We ran MVS on hexagonal NbPdGe [#186] and found that its electronic DOS in a window of about ±0.2 eV centered on the Fermi energy is 0.644 states/eV per atom. We ran HISS on hexagonal V4GePN2 [#187] and found that its electronic DOS in a window of about ±0.2 eV centered on the Fermi energy is 0.446 states/eV per atom. When tetragonal ZrAl2Ga [#139] is calculated with r2SCAN+D3(BJ)-ATM, the electronic DOS in a window of about ±0.2 eV centered on the Fermi energy is 0.285 states/eV per atom and the average band velocity magnitude at EF is 7.296 10⁵ m/s. We ran DFT (PBEsol) on tetragonal BaCaSr4In2O2 [#139] (sheared by +3.38% between the [001] and [100] axes) and found that its electronic DOS in a window of about ±0.2 eV centered on the Fermi energy is 0.802 states/eV per atom, its strain energy is 3.321 meV/atom and its stress in shear is 1.153 GPa. We ran r2SCAN+SOC on monoclinic IrIn2 [#12] (biaxially strained by +4.5% in the (001) plane) and found that its electronic DOS in a window of about ±0.2 eV centered on the Fermi energy is 0.471 states/eV per atom. When TaTi3C4 [Pm-3m] is calculated with WC, the electronic DOS in a window of about ±0.2 eV centered on the Fermi energy is 0.224 states/eV per atom. We ran revTPSS on orthorhombic CuPS [#31] and found that its electronic DOS in a window of about ±0.2 eV centered on the Fermi energy is 0.349 states/eV per atom. We ran hybrid DFT (HSE06) on orthorhombic CoNiB2 [#38] (at 12 gigapascals) and found that its electronic DOS in a window of about ±0.2 eV centered on the Fermi energy is 0.308 states/eV per atom and its average band velocity magnitude at EF is 5.301 10⁵ m/s. When hexagonal SrAlGa4 [#191] is calculated with r2SCAN+SOC (remark: doubtful), the electronic DOS in a window of about ±0.2 eV centered on the Fermi energy is 0.322 states/eV per atom. We ran DFT-LDA on V2Pt3Zn [P4/mmm] (-0.75% uniaxial strain along [001]) and found that its electronic DOS in a window of about ±0.2 eV centered on the Fermi energy is 0.590 states/eV per atom, its strain energy is 0.754 meV/atom and its uniaxial stress (+ tensile, − compressive) is -2.117 GPa. When orthorhombic NiCu2Sn [#38] is calculated with DFT (PBEsol), the electronic DOS in a window of about ±0.2 eV centered on the Fermi energy is 0.438 states/eV per atom, the G_VRH is 51.78 GPa, the Young's modulus E in the Hill approximation is 139.3 GPa, the Poisson's ratio νH in the Hill approximation is 0.345, the isotropic aggregate VP is 4.797 km/s and the S-wave velocity of the polycrystalline material is 2.332 km/s. When Mg2HfZrPt4 [P4/mmm] is calculated with DFT-LDA, the electronic DOS in a window of about ±0.2 eV centered on the Fermi energy is 0.493 states/eV per atom. When trigonal CaNi2PdZn2 [#164] is calculated with DFT-LDA, the electronic DOS in a window of about ±0.2 eV centered on the Fermi energy is 0.432 states/eV per atom. We ran r2SCAN+SOC on rhombohedral Sr2PtAl [#160] (+2% [11-20] uniaxial strain) and found that its electronic DOS in a window of about ±0.2 eV centered on the Fermi energy is 0.772 states/eV per atom and its average band velocity magnitude at EF is 4.219 10⁵ m/s. When hexagonal YPtAs [#187] is calculated with vdW-DF2, the electronic DOS in a window of about ±0.2 eV centered on the Fermi energy is 0.429 states/eV per atom, the average band velocity magnitude at EF is 4.433 10⁵ m/s, the directionally averaged bare plasma frequency is 3.422 eV, the in-plane Drude plasma frequency is 3.223 eV, the bare c-axis plasma frequency ωp,c is 3.790 eV and the orientationally averaged ρλ figure of merit is 21.76 10⁻¹⁶ Ω m². We ran r2SCAN+SOC on orthorhombic ordered Ta0.5Nb1.5Ni [#38] (biaxially strained by -2.4% in the (100) plane) and found that its electronic DOS in a window of about ±0.2 eV centered on the Fermi energy is 0.815 states/eV per atom, its strain energy is 7.981 meV/atom and its mean in-plane stress (negative in compression) is -2.936 GPa. We ran DFT (r2SCAN) on orthorhombic W2Cu [#69] (in the W2Ag lattice) and found that its electronic DOS in a window of about ±0.2 eV centered on the Fermi energy is 0.683 states/eV per atom and its average band velocity magnitude at EF is 4.789 10⁵ m/s. We ran DFT (PBEsol) on cubic CdLa3O [#221] (-1% [110] uniaxial strain) (remark: doubtful) and found that its electronic DOS in a window of about ±0.2 eV centered on the Fermi energy is 0.662 states/eV per atom. We ran DFT (PBEsol) on CaCuPtSi2 [I-4m2] (+2.4% biaxial strain in the (001) plane) and found that its electronic DOS in a window of about ±0.2 eV centered on the Fermi energy is 0.431 states/eV per atom, its strain energy is 8.699 meV/atom and its mean in-plane stress (negative in compression) is 3.506 GPa. We ran HSE12 on Zr2AuGa [I4/mmm] and found that its electronic DOS in a window of about ±0.2 eV centered on the Fermi energy is 0.611 states/eV per atom and its average band velocity magnitude at EF is 4.835 10⁵ m/s. We ran hybrid DFT (HSE06) on orthorhombic VRh [#65] (+0.8% [001] uniaxial strain) and found that its electronic DOS in a window of about ±0.2 eV centered on the Fermi energy is 0.216 states/eV per atom, its average band velocity magnitude at EF is 4.595 10⁵ m/s, its strain energy is 0.908 meV/atom and its uniaxial stress (+ tensile, − compressive) is 2.875 GPa. We ran DFT (PBEsol) on hexagonal Cu3N [#182] (in the Ni3N lattice) and found that its electronic DOS in a window of about ±0.2 eV centered on the Fermi energy is 0.371 states/eV per atom. When NbVAu2 [P4/mmm] is calculated with DFT-LDA, the electronic DOS in a window of about ±0.2 eV centered on the Fermi energy is 1.179 states/eV per atom and the average band velocity magnitude at EF is 3.409 10⁵ m/s. When tetragonal Mg2Lu2Zr [#139] is calculated with hybrid DFT (HSE06), the electronic DOS in a window of about ±0.2 eV centered on the Fermi energy is 0.534 states/eV per atom. We ran hybrid DFT (HSE06) on SbRh3 [Pm-3m] (-2.4% biaxial strain in the (001) plane) and found that its electronic DOS in a window of about ±0.2 eV centered on the Fermi energy is 0.257 states/eV per atom, its average band velocity magnitude at EF is 5.014 10⁵ m/s, its strain energy is 23.57 meV/atom and its mean in-plane stress (negative in compression) is -10.99 GPa. We ran MS2 on tetragonal Nb2As [#139] and found that its electronic DOS in a window of about ±0.2 eV centered on the Fermi energy is 0.674 states/eV per atom. When cubic MgLaYAl [#216] is calculated with MS1, the electronic DOS in a window of about ±0.2 eV centered on the Fermi energy is 0.580 states/eV per atom and the average band velocity magnitude at EF is 3.214 10⁵ m/s. We ran hybrid DFT (HSE06) on In2NSb [Pmc21] and found that its electronic DOS in a window of about ±0.2 eV centered on the Fermi energy is 0.140 states/eV per atom. We ran DFT (PBEsol) on tetragonal Sc2TiRh3 [#123] and found that its electronic DOS in a window of about ±0.2 eV centered on the Fermi energy is 0.710 states/eV per atom, its directionally averaged bare plasma frequency is 4.504 eV, its in-plane Drude plasma frequency is 4.082 eV, its bare c-axis plasma frequency ωp,c is 5.247 eV, its orientationally averaged ρλ figure of merit is 10.33 10⁻¹⁶ Ω m² and its product of resistivity and electron mean free path in the ab plane is 11.82 10⁻¹⁶ Ω m². We ran DFT (r2SCAN) on orthorhombic MoP2 [#36] (-1.5% [100] uniaxial strain) and found that its electronic DOS in a window of about ±0.2 eV centered on the Fermi energy is 0.150 states/eV per atom, its strain energy is 2.926 meV/atom and its uniaxial stress (+ tensile, − compressive) is -4.321 GPa. We ran TPSS on cubic PdAu7 [#225] and found that its electronic DOS in a window of about ±0.2 eV centered on the Fermi energy is 0.311 states/eV per atom. When trigonal Sc2AuCuGe2 [#156] is calculated with DFT (PBEsol), the electronic DOS in a window of about ±0.2 eV centered on the Fermi energy is 0.234 states/eV per atom, the G_VRH is 62.35 GPa, the Young's modulus E in the Hill approximation is 158.3 GPa, the C11 is 211.6 GPa, the C12 is 106.3 GPa and the C13 is 59.26 GPa.